At the GGA-PBEsol level, Al3NiRh2Ti2Hf (Amm2) shows a volume per atom of 15.0 Å3/atom.

At the WC level, Na2K2GeO4 (C2/m) shows a volume per atom of 14.7 Å3/atom.

At the GGA-PBEsol level, MgSn5 (P-62m) (+0.75% uniaxial strain along [0001]) shows a volume per atom of 25.4 Å3/atom.

According to GGA-PBEsol, Zn3S2Se (R3m) (+1.5% equibiaxial strain in (0001)) has a volume per atom of 20.6 Å3/atom.

According to r²SCAN, CdGeAsSb (Cc) (+2% equibiaxial strain in (100)) has a volume per atom of 29.1 Å3/atom.

According to GGA-PBEsol, Sn4S2SeTe (C2/m) has a volume per atom of 26.0 Å3/atom.

According to EAM (force field), Al9TaTi2 (Fmmm) (remark: doubtful: it relaxed to a cell whose proportions differ from the given one's by over 8%) has a volume per atom of 16.8 Å3/atom.

According to WC, half-Heusler CoTiSb (+1.5% equibiaxial strain in (001)) has a volume per atom of 16.8 Å3/atom.